Formula; Theory; Distance to the closest Nb atom at the transition state for the easiest surface hop [Å]; Transition-state height above the clean surface's topmost atom, for the lowest-barrier hop [Å]; q_Bader(TS), lowest-barrier hop [e]; Unsigned Hirshfeld spin moment of the adatom in the transition state for the easiest hop [Bohr magnetons]
a single O adatom on Nb(100); r²SCAN+rVV10; 1.96; 1.23; -1.19; 0.00